{"formula": "amorphous Al2O3 with 7.2×10¹⁴ OH/cm²", "case": "reaction Mo(CO)6 → Mo(CO)5* + CO at a full inhibitor layer of benzenethiol (bound by PhSH + OH* → C6H5S* + H2O; 2.7 per nm²), less one molecule per cell,, 1.11 nm² periodic slab, gas held at 10 Pa", "xc": "transition-state theory on rev-vdW-DF2//r²SCAN+rVV10", "remark": "not checked against measurements; one patch of a glass that a learned potential made; the slab has a lower form; with estimated vibrations", "common logarithm of the forward reaction rate coefficient (per second, from the adsorbed state) at 250 °C": -2.6}
{"formula": "bare tungsten(110)", "case": "reaction Ru(tmm)(CO)3 → C7H5O3Ru* + H* (by C-H scission; Ru(tmm)(CO)3 = tricarbonyl(trimethylenemethane)ruthenium) at a full inhibitor layer of butanal (bound by butanal → C4H7O* + ½ H2; 4.0 per nm²), less one molecule per cell,, 1.48 nm² periodic slab, gas held at 10 Pa", "xc": "transition-state theory on rev-vdW-DF2//r²SCAN+rVV10", "remark": "not checked against measurements; from a constrained structure, not a true saddle; the inhibitors move aside, over an unknown barrier; the top may be a constrained point on the way into the layer; with estimated vibrations", "common logarithm of the forward reaction rate coefficient (per second, from the adsorbed state) at 250 °C": 0.2}
{"formula": "Si(110) surface with each topmost Si atom capped by one hydrogen atom", "case": "reaction Si-H* + SiH3Cl → Si-SiH3* + HCl, 1.25 nm² periodic slab, gas held at 10 Pa", "xc": "transition-state theory on ωB97M-V//r²SCAN+rVV10", "remark": "r2SCAN+rVV10 missed its lab check on sticking probabilities; with estimated vibrations", "common logarithm of the forward reaction rate coefficient (per second, from the adsorbed state) at 250 °C": -12.8}
{"formula": "amorphous SiO2 with 4.1×10¹⁴ OH/cm²", "case": "reaction O-H* + Ru(tmm)(CO)3 → O-Ru(CO)3(tmm·H)* (Ru(tmm)(CO)3 = tricarbonyl(trimethylenemethane)ruthenium) at a full inhibitor layer of butylphosphonic acid (bound by BuPO3H2 + OH* → PC4H10O3* + H2O; 3.4 per nm²), 1.45 nm² periodic slab, gas held at 10 Pa", "xc": "transition-state theory on ωB97M-V//r²SCAN+rVV10", "remark": "not checked against measurements; a structure isn't fully relaxed; from a constrained structure, not a true saddle; one patch of a glass that a learned potential made; the slab has a lower form; with estimated vibrations", "common logarithm of the forward reaction rate coefficient (per second, from the adsorbed state) at 250 °C": -19.6}
{"formula": "amorphous HfO2 with 6.7×10¹⁴ OH/cm²", "case": "reaction O-H* + HfCp2Cl2 → O-Hf(C5H5)Cl2* + CpH (HfCp2Cl2 = dichlorobis(cyclopentadienyl)hafnium) at a full inhibitor layer of acetylacetone (enol) (bound by Hacac + OH* → C5H7O2* + H2O; 3.3 per nm²), 1.19 nm² periodic slab, gas held at 10 Pa", "xc": "transition-state theory on optB88-vdW//r²SCAN+rVV10", "remark": "not checked against measurements; from a constrained structure, not a true saddle; one patch of a glass that a learned potential made; with estimated vibrations", "common logarithm of the forward reaction rate coefficient (per second, from the adsorbed state) at 250 °C": -27.1}
{"formula": "amorphous TiO2 with 4.1×10¹⁴ OH/cm²", "case": "reaction butanal → C4H7O* + H* (as an enolate), 1.46 nm² periodic slab, gas held at 10 Pa", "xc": "transition-state theory on HSE06-D3(BJ)//r²SCAN+rVV10", "remark": "r2SCAN+rVV10 missed its lab check on sticking probabilities; one patch of a glass that a learned potential made; with estimated vibrations", "common logarithm of the forward reaction rate coefficient (per second, from the adsorbed state) at 250 °C": 1.0}
{"formula": "amorphous WO3 with 4.1 × 10¹⁴ OH/cm² (model of W native oxide)", "case": "reaction [C2H3O2]* + MoO2Cl2 → Cl* + [C2H3O2]MoO2Cl at a full inhibitor layer of acetic acid (bound by AcOH + OH* → C2H3O2* + H2O; 3.4 per nm²), less one molecule per cell,, 1.46 nm² periodic slab, gas held at 10 Pa", "xc": "transition-state theory on ωB97M-V//r²SCAN+rVV10", "remark": "not checked against measurements; from a constrained structure, not a true saddle; one patch of a glass that a learned potential made; with estimated vibrations", "common logarithm of the forward reaction rate coefficient (per second, from the adsorbed state) at 400 °C": -2.2}
{"formula": "amorphous Ta2O5 with 4.7×10¹⁴ OH/cm²", "case": "reaction O-[C4H12NSi]* + MoO2Cl2 → O-MoO2Cl* + [C4H12NSi]Cl at a full inhibitor layer of bis(dimethylamino)dimethylsilane (bound by SiMe2(NMe2)2 + H* → SiC4H12N* + C2H7N; 3.1 per nm²), less one molecule per cell,, 1.27 nm² periodic slab, gas held at 10 Pa", "xc": "transition-state theory on rev-vdW-DF2//r²SCAN+rVV10", "remark": "not checked against measurements; one patch of a glass that a learned potential made; the slab has a lower form; with estimated vibrations", "common logarithm of the forward reaction rate coefficient (per second, from the adsorbed state) at 400 °C": 0.8}
{"formula": "bare molybdenum(110)", "case": "reaction MoO2(acac)2 → C10H13MoO6* + H* (by C-H scission; MoO2(acac)2 = bis(acetylacetonato)dioxomolybdenum) at a full inhibitor layer of acetic acid (bound by AcOH → C2H3O* + O* + ½ H2; 3.9 per nm²), 1.54 nm² periodic slab, gas held at 10 Pa", "xc": "transition-state theory on optB88-vdW//r²SCAN+rVV10", "remark": "not checked against measurements; with estimated vibrations", "common logarithm of the forward reaction rate coefficient (per second, from the adsorbed state) at 250 °C": -18.8}
{"formula": "a-Si3N4 with 4.3 NH2/nm² and 4.3 NH/nm²", "case": "reaction N-H* + APTES → N-Si(OEt)2(C3H8N)* + EtOH (APTES = (3-aminopropyl)triethoxysilane), 1.16 nm² periodic slab, gas held at 10 Pa", "xc": "transition-state theory on optB88-vdW//r²SCAN+rVV10", "remark": "r2SCAN+rVV10 missed its lab check on sticking probabilities; a higher saddle may lie on the way; crowded by its periodic images; its edge-sharing tetrahedra may be unusually reactive; one patch of a glass that a learned potential made; the slab has a lower form; with estimated vibrations", "common logarithm of the forward reaction rate coefficient (per second, from the adsorbed state) at 250 °C": -1.0}
{"formula": "AlN(0001) with 75% of the surface Al atoms bearing NH2 and 25% bearing NH3", "case": "reaction N-H* + Ru(chd)(CO)3 → N-Ru(CO)3(chd·H)* (with further changes of bonds; Ru(chd)(CO)3 = tricarbonyl(1,3-cyclohexadiene)ruthenium), 1.00 nm² periodic slab, gas held at 10 Pa", "xc": "transition-state theory on ωB97M-V//r²SCAN+rVV10", "remark": "r2SCAN+rVV10 missed its lab check on sticking probabilities; the polar slab has an unscreened field; with estimated vibrations", "common logarithm of the forward reaction rate coefficient (per second, from the adsorbed state) at 250 °C": -14.9}
{"formula": "clean TiSi2(001) with the C54 structure", "case": "reaction aniline → C6H6N* + H* (by C-H scission), 1.57 nm² periodic slab, gas held at 10 Pa", "xc": "transition-state theory on optB88-vdW//r²SCAN+rVV10", "remark": "r2SCAN+rVV10 missed its lab check on sticking probabilities; includes a rearrangement of the surface; the slab has a lower form; with estimated vibrations", "common logarithm of the forward reaction rate coefficient (per second, from the adsorbed state) at 250 °C": 0.6}
{"formula": "bare (100) face of TiN", "case": "reaction Mo(PhEt)2 → Mo(PhEt)* + PhEt* (Mo(PhEt)2 = bis(ethylbenzene)molybdenum) at a full inhibitor layer of aniline (bound by aniline → C6H6N* + ½ H2; 4.5 per nm²), 1.78 nm² periodic slab, gas held at 10 Pa", "xc": "transition-state theory on rev-vdW-DF2//r²SCAN+rVV10", "remark": "not checked against measurements; a surface atom is drawn up, over an unknown barrier; from a constrained structure, not a true saddle; its electronic state is in doubt; with estimated vibrations", "common logarithm of the forward reaction rate coefficient (per second, from the adsorbed state) at 250 °C": -40.2}
{"formula": "NH2/OH/NH-terminated amorphous Si2N2O (1.7, 3.4 and 3.4 groups/nm², respectively)", "case": "reaction N-H* + SiH4 → N-SiH3* + H2, 1.18 nm² periodic slab, gas held at 10 Pa", "xc": "transition-state theory on rev-vdW-DF2//r²SCAN+rVV10", "remark": "this method missed its lab check on sticking probabilities; its edge-sharing tetrahedra may be unusually reactive; one patch of a glass that a learned potential made; the slab has a lower form; with estimated vibrations", "common logarithm of the forward reaction rate coefficient (per second, from the adsorbed state) at 250 °C": -2.3}
{"formula": "bare ruthenium(0001)", "case": "reaction RuCpEt(CO)2 → Ru(C5H5)Et(CO)* + CO* (RuCpEt(CO)2 = dicarbonyl(cyclopentadienyl)(ethyl)ruthenium) at a full inhibitor layer of butanethiol (bound by BuSH → C4H9S* + ½ H2; 5.7 per nm²), 1.57 nm² periodic slab, gas held at 10 Pa", "xc": "transition-state theory on optB88-vdW//r²SCAN+rVV10", "remark": "not checked against measurements; a structure isn't fully relaxed; a surface atom is drawn up, over an unknown barrier; from a constrained structure, not a true saddle; the inhibitors move aside, over an unknown barrier; with estimated vibrations", "common logarithm of the forward reaction rate coefficient (per second, from the adsorbed state) at 250 °C": -38.4}
{"formula": "bare Co(0001)", "case": "reaction Ru(tmm)(CO)3 → Ru(tmm)(CO)2* + CO* (Ru(tmm)(CO)3 = tricarbonyl(trimethylenemethane)ruthenium) at a full inhibitor layer of aniline (bound by aniline → C6H6N* + ½ H2; 2.0 per nm²), 1.47 nm² cell, gas at 10 Pa", "xc": "transition-state theory on rev-vdW-DF2//r²SCAN+rVV10", "remark": "not checked against measurements; from a constrained structure, not a true saddle; the inhibitors move aside, over an unknown barrier; the top may be a constrained point on the way into the layer; with estimated vibrations", "common logarithm of the forward reaction rate coefficient (per second, from the adsorbed state) at 250 °C": 6.2}
{"formula": "hydroxylated monoclinic ZrO2(-111), with 4.5 bridging OH per nm²", "case": "reaction O-[C4H12NSi]* + MoO2Cl2 → O-MoOCl2(O[C4H12NSi])* at a full inhibitor layer of bis(dimethylamino)dimethylsilane (bound by SiMe2(NMe2)2 + H* → SiC4H12N* + C2H7N; 2.3 per nm²), 1.33 nm² cell, gas at 10 Pa", "xc": "transition-state theory on HSE06-D3(BJ)//r²SCAN+rVV10", "remark": "not checked against measurements; from a constrained structure, not a true saddle; the reference layer relaxed to a lower form; the top may be a constrained point on the way into the layer; with estimated vibrations", "common logarithm of the forward reaction rate coefficient (per second, from the adsorbed state) at 400 °C": -0.1}
{"formula": "OH-terminated a-MoO3 (4.1 OH/nm²) as a model for molybdenum native oxide", "case": "reaction O-[C6H11]* + MoCl5 → O-MoCl4* + [C6H11]Cl at a full inhibitor layer of 3-hexyne (bound by hexyne + H* → C6H11*; 2.7 per nm²), 1.46 nm² periodic slab, gas held at 10 Pa", "xc": "transition-state theory on HSE06-D3(BJ)//r²SCAN+rVV10", "remark": "not checked against measurements; a structure isn't fully relaxed; from a constrained structure, not a true saddle; one patch of a glass that a learned potential made; with estimated vibrations", "common logarithm of the forward reaction rate coefficient (per second, from the adsorbed state) at 400 °C": -7.9}
{"formula": "bare copper(111)", "case": "reaction SiMe2(NMe2)2 → SiMe2(NMe2)* + NMe2* (SiMe2(NMe2)2 = bis(dimethylamino)dimethylsilane), 0.88 nm² periodic slab, gas held at 10 Pa", "xc": "transition-state theory on rev-vdW-DF2//r²SCAN+rVV10", "remark": "this method missed its lab check on sticking probabilities; a lower path may exist; crowded by its periodic images; with estimated vibrations", "common logarithm of the forward reaction rate coefficient (per second, from the adsorbed state) at 250 °C": -1.0}
{"formula": "Si0.5Ge0.5(100)-(2×1):H (1 H per dimer atom)", "case": "reaction Ge-H* + SiHCl3 → Ge-SiHCl2* + HCl, 1.22 nm² periodic slab, gas held at 10 Pa", "xc": "transition-state theory on ωB97M-V//r²SCAN+rVV10", "remark": "r2SCAN+rVV10 missed its lab check on sticking probabilities; an upper limit; one random arrangement of the alloy; other bonds change too; with estimated vibrations", "common logarithm of the forward reaction rate coefficient (per second, from the adsorbed state) at 250 °C": -6.0}
{"formula": "Cu2O(100) with 5.6 bridging OH per 100 Å² (model for the native oxide on copper)", "case": "reaction RuCpEt(CO)2 → Ru(C5H5)(CO)2* + Et* (RuCpEt(CO)2 = dicarbonyl(cyclopentadienyl)(ethyl)ruthenium), 1.43 nm² periodic slab, gas held at 10 Pa", "xc": "transition-state theory on optB88-vdW//r²SCAN+rVV10", "remark": "r2SCAN+rVV10 missed its lab check on sticking probabilities; the saddle covers only part of the step; with estimated vibrations", "common logarithm of the forward reaction rate coefficient (per second, from the adsorbed state) at 250 °C": 0.3}